First-principles data

| Formula | Space group | Functional | Average distance from Al to its 14 nearest neighbors [Å] |
|---|---|---|---|
| TiAlCoCu2 | Cmcm, no. 63 | r2SCAN meta-GGA | 2.708 |